Compound	System	Functional	Remark	Energy of the reaction's starting state measured from an isolated uncharged dangling bond, H2 in vacuum and a hole at the GaN valence-band top [eV]
N dangling bond (backed by three Ga) near the interface of Si3N4 on the polar faces of GaN	0.8 Å into the GaN from interface 2, the N face, (000-1), of GaN against Si3N4, total charge +1, reaction: N-H + H on an anion → bare N + H2	HISS	one path at one site in one model; a lower spin state wasn't relaxed; not checked against measurements	-6.53